Calculated properties

C2/m ZnV2O6(001) on P42/mnm TiO2(101)
functional: r2SCAN+rVV10 with HSE06 band edges
valence offset (film less substrate): -1.18 eV
conduction offset (film less substrate): -0.97 eV

VGe₂–AlN(0001) interface
functional: r2SCAN with HSE06 band edges
remark: this method failed its lab check
electron barrier: 2.59 eV
hole barrier: 3.02 eV

Pd(110)/1L HfSe₂
functional: r2SCAN+rVV10
unrelaxed work of separation: 1.397 J/m²
spacing: 2.089 Å
work function of the contact: 4.849 eV
change of vacuum level on adding the sheet: 0.207 eV

Zn–CdS(101̄0) interface
functional: r2SCAN with HSE06 band edges
remark: this method failed a lab check: a barrier's change between two contacts on one III–V crystal; this method failed a lab check: a barrier's change between two nitrides or other such compounds on Si or Ge
electron barrier: 0.25 eV
hole barrier: 1.92 eV